Calculated properties

1. HfZrTi4N6 (C2/m), +2.4% uniaxial strain along [001]: DFT (PBEsol) near-Fermi-level density of states (DOS, window half-width ≈ 0.4 eV) 0.376 states/eV per atom, strain-induced change in total energy 7.260 meV per atom, applied uniaxial stress (σ > 0 for tension) 9.476 GPa
2. Cu5In3O4 (Cm), pressurized to 1.5 GPa: DFT (PBEsol) (remark: doubtful) near-Fermi-level density of states (DOS, window half-width ≈ 0.4 eV) 0.196 states/eV per atom
3. TaZr2TiSe8 (C2/m): r2SCAN meta-GGA (remark: doubtful: the average over energy may be far from the value at the Fermi level itself, and can even change the other way) near-Fermi-level density of states (DOS, window half-width ≈ 0.4 eV) 0.306 states/eV per atom
4. ordered Hf0.5Zr0.5ReSi (P-62m): DFT (PBE) near-Fermi-level density of states (DOS, window half-width ≈ 0.4 eV) 0.261 states/eV per atom
5. Mo5B6 (Cmmm), +3% biaxial strain parallel to (001): PW91 (remark: doubtful: the average over energy may be far from the value at the Fermi level itself, and can even change the other way) near-Fermi-level density of states (DOS, window half-width ≈ 0.4 eV) 0.421 states/eV per atom
6. ordered W0.75Mo0.25Si2 (C2/m), (010) biaxial strain, ε∥ = +3%, ε⊥ = 0: DFT (PBEsol) near-Fermi-level density of states (DOS, window half-width ≈ 0.4 eV) 0.161 states/eV per atom, strain-induced change in total energy 41.86 meV per atom, average in-plane normal stress (+ tensile, − compressive) 15.51 GPa
7. NbZr2CN2 (Pm): DFT (PBE) near-Fermi-level density of states (DOS, window half-width ≈ 0.4 eV) 0.509 states/eV per atom
8. MgCr4S8 (R3m), +3% uniaxial strain along [11-20]: DFT (PBE) (remark: doubtful: the average over energy may be far from the value at the Fermi level itself, and can even change the other way) near-Fermi-level density of states (DOS, window half-width ≈ 0.4 eV) 0.399 states/eV per atom
9. Ca3Ru2O7 (I4/mmm): DFT (PBEsol) near-Fermi-level density of states (DOS, window half-width ≈ 0.4 eV) 0.439 states/eV per atom, spin polarisation near the Fermi level -17.10 %
10. FeSb3 (Im-3), +3% shear strain between [110] and [001]: DFT (PBEsol) near-Fermi-level density of states (DOS, window half-width ≈ 0.4 eV) 0.743 states/eV per atom, spin polarisation near the Fermi level -58.94 %, largest on-site spin moment 0.920 Bohr magnetons, strain-induced change in total energy 2.359 meV per atom, shear stress τ 1.068 GPa
11. Hf2ZrNbO8 (Amm2), +1.5% shear strain between [001] and [010]: vdW-DF-cx (remark: doubtful) near-Fermi-level density of states (DOS, window half-width ≈ 0.4 eV) 0.305 states/eV per atom
12. NbMo2ReS8 (P-6m2), -1.5% biaxial strain in the (0001) plane: DFT-LDA near-Fermi-level density of states (DOS, window half-width ≈ 0.4 eV) 0.413 states/eV per atom, largest on-site spin moment 0.000 Bohr magnetons
13. TaHfSi2O8 (C2/m), -1.5% biaxial strain parallel to (100): r²SCAN+D3(BJ) (remark: doubtful) near-Fermi-level density of states (DOS, window half-width ≈ 0.4 eV) 0.079 states/eV per atom
14. Nb3HfO8 (Immm), (010) biaxial strain, ε∥ = +3.6%, ε⊥ = 0: r2SCAN meta-GGA near-Fermi-level density of states (DOS, window half-width ≈ 0.4 eV) 0.455 states/eV per atom, strain-induced change in total energy 53.88 meV per atom, average in-plane normal stress (+ tensile, − compressive) 18.72 GPa
15. ordered VSe1.5Te0.5 (Pmn2_1), lattice parameters set to Mo2Se3Te values: PBE+D3(BJ) near-Fermi-level density of states (DOS, window half-width ≈ 0.4 eV) 0.529 states/eV per atom, spin polarisation near the Fermi level -17.39 %, largest on-site spin moment 0.856 Bohr magnetons
16. ZrPt3Se8 (C2/m), +3% uniaxial strain along [001], other dimensions held: PBE+D3(BJ) near-Fermi-level density of states (DOS, window half-width ≈ 0.4 eV) 0.256 states/eV per atom, strain-induced change in total energy 6.937 meV per atom, applied uniaxial stress (σ > 0 for tension) 3.405 GPa